* orthorhombic HgCuAgI$_4$ in P222, orthorhombic: GFN1-xTB (tight binding) (remark: without LO-TO splitting) highest-frequency Γ mode without LO–TO splitting 177 cm⁻¹